First-principles data

At the r²SCAN+rVV10 level, an F atom (bonded to 3 Zn of the surface) of the adsorbed product of the step WF5* → WF4* + F* (earlier: WF6 dissociates at its bond to F) on bare wurtzite ZnO(10-10) (coverage 0.75 per nm²) (remark: the product may have lower forms) shows a distance from F to the nearest surface Zn atom of 1.97 Å, a longest adsorbate–surface F–Zn bond of 2.10 Å and a vertical distance above the highest heavy atom of the adsorbate-free surface of -0.4 Å.